Formula; Space group; System; Method; Remark; Energy cost of the true interstitial over the most stable form, where it replaces a host atom on its site [eV]
Ti5Si3; P6_3/mcm, No. 193; Mo diffusing interstitially; DFT-r2SCAN; "not checked against measurements; a lower, disordered structure isn't counted"; 0.11
ZrB2; P6/mmm, No. 191; W diffusing interstitially; PBEsol on r2SCAN geometries; not checked against measurements; 0.24
HfN; Fm-3m, No. 225; Ru diffusing interstitially; optB86b-vdW on r2SCAN geometries; not checked against measurements; 0.03
Mo2N; I4_1/amd, No. 141; Ta diffusing interstitially; optB86b-vdW on r2SCAN geometries; "not checked against measurements; the host's order may not be its lowest; the perfect host can distort, which makes this less sure; the whole cell distorts, so it may depend on the cell's size; a lower, rearranged form of the interstitial may be missing"; 0.52
ZrN; Fm-3m, No. 225; Si diffusing interstitially; DFT-r2SCAN; not checked against measurements; 1.93